Formula, Symmetry, System, Theory, Remark, Relative change in the (0001) interplanar spacing [%]
manganese(III) sulfide, R-3c, -0.5% (0001) biaxial strain, PBEsol, -, 0.502
S4Te2Ti3, P-3m1, -1.5% (0001) biaxial strain, r²SCAN+D3(BJ), -, 0.796
TiSnPtS6 (titanium tin platinum sulfide), P3m1, +0.8% (0001) biaxial strain, r²SCAN+rVV10, -, -0.780
Nb3CrC3, R3m, +1.5% biaxial strain in the (0001) plane, r2SCAN, -, -0.982
Mg3La3Pt2Pd intermetallic, P-62m, +0.5% (0001) biaxial strain, r2SCAN, -, -0.573
YSc2Al2N5 (yttrium scandium aluminum nitride), R3m, -3% (0001) biaxial strain, r2SCAN, -, 1.107
CGe6Si3, R3m, +2.4% (0001) biaxial strain, r2SCAN, -, -0.811
As6GaIn6Sb, R3m, +2.4% (0001) biaxial strain, r2SCAN, -, -1.316
sodium chromate, R-3, -0.5% (0001) biaxial strain, r2SCAN, -, 0.315
Hg3S6Se2Zn5, P3m1, +1.6% (0001) biaxial strain, r2SCAN, -, -1.109
O12Pb2W2Y2Zn, R-3, +1% (0001) biaxial strain, r2SCAN, -, -0.883
Hf3ZrS5Te3, P3m1, +2.4% biaxial strain in the (0001) plane, r²SCAN+D3(BJ), -, -1.311
CoGeNi3Si3, R3, +1.5% (0001) biaxial strain, r2SCAN, -, -1.432
AgINi2O6, R3, +2% (0001) biaxial strain, HSE06, not the ground state, -1.618
PbGeSi, P-3m1, -2.4% biaxial strain in the (0001) plane, r2SCAN, -, 4.253
δ-AuSn, P63/mmc, +1% biaxial strain in the (0001) plane, r2SCAN, -, -0.614